transition-state theory on optB88-vdW//r2SCAN+rVV10 gives Mo(CO)6 adsorbed on a full inhibitor layer of 1,3-dimethylimidazol-2-ylidene (bound by IMe → C5H7N2* + ½ H2; 3.4 per nm²) on pristine (100) surface of TiN (cell footprint 1.78 nm², gas pressure set to 10 Pa) (remark: not checked against measurements; its electronic state is in doubt; the adsorbed precursor is ionized, so this holds only at about one per cell; with estimated vibrations) a log₁₀ of the equilibrium fractional surface coverage of the undissociated molecule at 250 °C, reactions excluded of -3.6.

transition-state theory on optB88-vdW//r2SCAN+rVV10 gives MoF6 adsorbed on OH-terminated monoclinic HfO2(-111) (2.3 terminal and 2.3 bridging OH nm⁻²) (cell footprint 1.31 nm², gas pressure set to 10 Pa) (remark: not checked against measurements; includes a rearrangement of the surface; the adsorbed molecule has a nearly broken bond; the reference surface relaxed to a lower form) a log₁₀ of the equilibrium fractional surface coverage of the undissociated molecule at 250 °C, reactions excluded of 0.0.

transition-state theory on optB88-vdW//r2SCAN+rVV10 predicts that bis(ethylcyclopentadienyl)ruthenium adsorbed on a full inhibitor layer of octylphosphonic acid (bound by OctPO3H2 → PC8H18O3* + ½ H2; 5.7 per nm²), less one molecule per cell, on clean Ru(0001) surface (cell footprint 1.57 nm², gas pressure set to 10 Pa) (remark: not checked against measurements; the reference layer relaxed to a lower form; with estimated vibrations) has a log₁₀ of the equilibrium fractional surface coverage of the undissociated molecule at 250 °C, reactions excluded of -6.1.

transition-state theory on optB88-vdW//r2SCAN+rVV10 predicts that HfCl4 adsorbed on a full inhibitor layer of (tert-butyl)(dimethylamino)dimethylsilane (bound by SiMe2(tBu)(NMe2) + H* → SiC6H15* + C2H7N; 2.1 per nm²) on amorphous SiO2 with 4.1 OH/nm² (cell footprint 1.45 nm², gas pressure set to 10 Pa) (remark: not checked against measurements; one patch of a glass that a learned potential made; the slab has a lower form; with estimated vibrations) has a log₁₀ of the equilibrium fractional surface coverage of the undissociated molecule at 250 °C, reactions excluded of -5.2.